Calculated properties

PBE0 run on strontium copper indium sulfide (SrCu3InS4) (Ama2, orthorhombic) finished: calculated electronic band gap = 2.6 eV
BEEF-vdW run on C4H12Br6O4Ta2 (P-1, triclinic), -3% isotropic strain within the (001) plane finished: calculated electronic band gap = 2.6 eV
r²SCANh run on Pb3STeSe (C2/m), +2.4% biaxial strain in the (100) plane, other dimensions held finished: calculated electronic band gap = 1.1 eV
HSE06 hybrid DFT run on PbSiAs2 (I-42d, tetragonal) finished: calculated electronic band gap = 0.3 eV
r2SCAN meta-GGA run on CsTaCl6 (R-3) finished: calculated electronic band gap = 3.0 eV
r²SCAN-L run on Ta-Ti compound TaTi2 (Cmmm, orthorhombic) finished: calculated electronic band gap = 0.0 eV
HSEsol run on NiAl2Cu3 (Pmmm) finished: calculated electronic band gap = 0.0 eV
r²SCAN+rVV10 run on tungsten cobalt nickel silicide (W2CoNiSi2) (R-3m, rhombohedral) finished: calculated electronic band gap = 0.0 eV
MS1 run on Ag-Cu-Bi compound AgCu3Bi3 (I4mm, tetragonal) finished: calculated electronic band gap = 0.0 eV
HSE06 hybrid DFT run on Hf3NbCN3 (Amm2), -0.5% biaxial strain in the (001) plane finished: calculated electronic band gap = 0.0 eV
HSE06 hybrid DFT run on Y-Zn-Ga compound Y3Zn2Ga (P-3m1, trigonal) finished: calculated electronic band gap = 0.0 eV
WC run on Cd2SnGeP2As2 (C2, monoclinic) finished: calculated electronic band gap = 0.0 eV
r2SCAN meta-GGA run on sodium cyanamide (C2/m, monoclinic), +2% isotropic strain within the (001) plane finished: calculated electronic band gap = 3.9 eV
HSE06 hybrid DFT run on SrBa2Te3 (P-3m1), on the lattice of SrPb2Te3 finished: calculated electronic band gap = 1.9 eV
HSE06 hybrid DFT run on KNaSe (P4/nmm) finished: calculated electronic band gap = 3.0 eV
rev-vdW-DF2 run on SiTe (Cmc21), +1.5% uniaxial strain along [001], other dimensions held finished: calculated electronic band gap = 0.3 eV; vs measured: unstrained SiTe (amorphous): optical gap = 1.24 eV (mobility edge to mobility edge transition, pump-probe reflectivity)
WC run on RbTlAg2Te2 (Pmma), P2/m order with 50% unlike pairs (remark: doubtful: a label or description may not fit the structure that was computed) finished: calculated electronic band gap = 0.4 eV
M05 run on Ge3Cl8 (F-43c, cubic) finished: calculated electronic band gap = 5.4 eV
HSE06 hybrid DFT run on Mn-Ga-Al-In compound Mn2Ga2AlIn (Pmm2, orthorhombic), ordered Pmm2 structure with 100% unlike-atom pairs finished: calculated electronic band gap = 0.0 eV
HSE06@PBE run on HfSn4Se10 (P-3m1), +1% biaxial strain in the (0001) plane, other dimensions held finished: calculated electronic band gap = 1.2 eV
DFT-LDA run on hafnium zirconium tin sulfide (Hf2ZrSnS8) (P1, triclinic), under 1 GPa pressure finished: calculated electronic band gap = 0.3 eV
HSE06 hybrid DFT run on Sn-Ni compound SnNi5 (P-62m, hexagonal) (remark: doubtful: the cell isn't fully relaxed) finished: calculated electronic band gap = 0.0 eV
evGW0@r²SCAN run on copper cadmium aluminum selenide (CuCdAlSe3) (Cm, monoclinic) finished: calculated electronic band gap = 1.0 eV
TPSS run on W-Ni compound WNi3 (Pm-3n, cubic) finished: calculated electronic band gap = 0.0 eV
PBEsol+SOC run on Cu-Pt-Ag-Al compound CuPtAgAl (F-43m, cubic) finished: calculated electronic band gap = 0.0 eV
TPSS run on zirconium cobalt germanide (Zr4Co7Ge6) (Im-3m, cubic) finished: calculated electronic band gap = 0.0 eV
SOGGA11 run on Ti-Co-Al compound Ti4CoAl3 (Cm, monoclinic), +1% isotropic strain within the (001) plane finished: calculated electronic band gap = 0.0 eV
MS1 run on Pt-Au-Ag compound PtAu2Ag4 (Cmmm, orthorhombic) finished: calculated electronic band gap = 0.0 eV
HSE06 hybrid DFT run on Ni5SnP (P4/mmm) finished: calculated electronic band gap = 0.0 eV
r2SCAN meta-GGA run on Pb2CdSSe2 (I4mm, tetragonal), -0.8% isotropic strain within the (001) plane (remark: doubtful: the gap is so narrow that the bands may be crossed or inverted) finished: calculated electronic band gap = 0.1 eV
HSE06+D3 run on Ge2H6O2Se (Cmcm, orthorhombic), in the Ge2H6O2S lattice finished: calculated electronic band gap = 3.8 eV
HSE06+D3(BJ) run on C10H18Br2N4S2Sn (P-1, triclinic), under 1.5 GPa pressure finished: calculated electronic band gap = 4.6 eV